clean (100) surface of silicon with p(2×2) ordering of buckled dimers, surface Si atom (bonded to 3 Si, and to C of the adsorbate; 0.5 Å below the adsorbate-free surface's top heavy atom) beside reacted W(CO)6 (split into C5O5W (on Si) and CO (on Si)), adsorbed at an areal density of 0.85/nm²; r2SCAN+rVV10 (remark: other products may be lower); shortest Si–Si bond 2.39 Å; maximum Si–Si bond length 2.44 Å; distance from surface Si to the bonded C atom of the adsorbate 1.85 Å